1. TiSi₂O₆ (C222, No. 21), pressure: 12 GPa: HSE calculated E_g (direct) 6.241 eV
2. CdHg₂STe₂ (P3m1, No. 156): LDA bulk modulus B 50 GPa